Computed values

When H$_3$NO$_6$Sr$_2$ (No. 189) is calculated with GGA-PBEsol, the ΔH$_f$ is -1.68 eV per atom. When MoSb$_2$ (No. 58) is calculated with MACE-MPA-0 (machine-learned potential), the ΔH$_f$ is 0.16 eV per atom. When BaCaSn2O6 (Amm2) is calculated with r²SCAN, the ΔH$_f$ is -2.40 eV per atom. We ran SevenNet-l3i5 (machine-learned potential) on CuNaO (No. 139) and found that its ΔH$_f$ is -1.01 eV per atom. When Cu2InAlSe4 (P-3m1) is calculated with GGA-PBE, the ΔH$_f$ is -0.36 eV per atom. When CdHgS$_3$Zn (No. 8) is calculated with PW91 (remark: doubtful: it includes the strain energy of another functional's geometry), the ΔH$_f$ is -0.55 eV per atom. We ran GGA-PBE on Pb2SnNbO6 (P4/mmm) and found that its ΔH$_f$ is -1.63 eV per atom. We ran GGA-PBE on In5GaSbAs5 (Cm) (remark: doubtful: it includes the strain energy of another functional's geometry) and found that its ΔH$_f$ is -0.21 eV per atom.